Calculated properties

- Cu2O4Sr (I4_1/a): r2SCAN meta-GGA K_0 123 GPa
- F12Fe2Li3Rb3 (Ia-3d): r2SCAN+U modulus of rigidity 19 GPa, Young's modulus 49 GPa
- half-Heusler CoHfSb (F-43m): r2SCAN+rVV10 ΔH_f -0.71 eV/atom
- GaGe2Nd5O13 (P2_1/m): r2SCAN meta-GGA ΔH_f -3.03 eV/atom
- alpha-vanadium pentoxide (Pmmn): r2SCAN meta-GGA density ρ 3.39 g/cm3, energy relative to competing phases 12 meV per atom, cohesive energy 5.83 eV/atom; vs expt.: density 3.36 g/cm³ (shcherbinaite, synthetic), cohesive energy 3802 kJ/mol (orthorhombic, atomization energy at 0 K)
- CrRhO3 (R-3): r2SCAN+U modulus of rigidity 110 GPa, Young's modulus 287 GPa
- (110) CoRh2Zn surface (Fm-3m), slab: large: RPBE energy of oxygen adsorption with the revised Perdew–Burke–Ernzerhof (RPBE) functional 0.50 eV
- Be2HgTe3 (Imm2): r2SCAN+rVV10 density ρ 6.45 g/cm3, energy relative to competing phases 24 meV per atom, cohesive energy 3.01 eV/atom
- MgCrN2 (R-3m): r2SCAN meta-GGA K_0 210 GPa
- (110) MoNb4S4 surface (I4/m): r2SCAN meta-GGA work function 3.56 eV
- Ca3GeSe3S (Pmn21): r2SCAN+rVV10 volume 24.4 Å^3/atom
- Be3B7N7Te3 (P-1): r2SCAN meta-GGA density ρ 3.48 g/cm3, energy relative to competing phases 40 meV per atom, cohesive energy 5.82 eV/atom